compound; space group; method; result
rhombohedral BaHO3P; No. 160; DD-r2SCANH with spin-orbit coupling; DD-r²SCANH direct–fundamental gap difference E_g,dir − E_g 0.76 eV
K3Nb2O6; I4/mmm; r2SCAN meta-GGA; theoretical bandgap energy 0.00 eV
orthorhombic CdPt2Sr2; No. 71; r2SCAN meta-GGA; magnetic moment per atom 0.00 μ_B/atom
trigonal H3LuNTh; No. 156; r2SCAN meta-GGA; atomic volume 11.1 Å³/atom